Computed values

transition-state theory on r²SCAN-D4//PBE0-D3(BJ) run on the gas-phase reaction BMe2(NHiPr) → BMe2(NH2) + propene (remark: not checked against measurements) finished: log10 of the high-pressure-limit rate constant in s⁻¹ at 200 °C = -22.3, log10 of the high-pressure-limit rate constant in s⁻¹ at 300 °C = -15.9, log10 of the high-pressure-limit rate constant in s⁻¹ at 400 °C = -11.4
r²SCAN run on ruthenium aluminide [Pm-3m, no. 221], interstitial helium diffusion, He surrounded by 1 Ru and 2 Al at the rate-determining saddle point for three-dimensional diffusion (remark: rough, from a coarse k-mesh) finished: Ω_rel = 8.2 Å^3